Computed values

According to r²SCAN, the (110) facet of cubic SnTe2 (tin telluride) [Pa-3] (7.9 Å slab) (remark: doubtful: the cells may differ in a second way, such as a distortion that only some of them made, so their differences needn't come from the stated change) has an ionisation energy of 4.5 eV.
According to HSEsol, the (001) facet of monoclinic CsZnI3 (cesium zinc iodide) [C2/m] (12.3 Å slab) has an ionisation energy of 6.5 eV.